Calculated properties

[SevenNet-0+D3(BJ) (machine-learned potential)] CuAsF5 (C2/c) (remark: not the ground state): bulk modulus B_0 = 21 GPa
[PET-OMAD-S (machine-learned potential)] SrAgGa6 (P4/mmm): bulk modulus B_0 = 57 GPa
[hybrid DFT (HSE06)] BaSr3Pd (Pm-3m): bulk modulus B_0 = 18 GPa
[PET-OMat-S (machine-learned potential)] BaSe3 (Cmcm): bulk modulus B_0 = 17 GPa